Simulation summary

Formula & Symmetry & Method & Result \\
\hline
triclinic BaCr$_2$AsO$_{10}$ & P$\bar{1}$ & r2SCAN meta-GGA & bandgap pressure coefficient α$_P$ -16.1 meV/GPa; calculated dE_g/d ln V 0.55 eV; calculated direct-gap volume deformation potential a$_V$ 0.42 eV; bulk modulus under hydrostatic loading 34.1 GPa \\
triclinic C$_{28}$H$_{32}$N$_6$ & P$\bar{1}$ & r2SCAN+rVV10 & elastic constant C$_{11}$ 30.2 GPa; elastic constant C$_{12}$ 3.0 GPa; elastic constant C$_{13}$ 2.8 GPa; elastic constant C$_{22}$ 20.6 GPa; elastic constant C$_{23}$ 9.4 GPa; elastic constant C$_{33}$ 20.3 GPa \\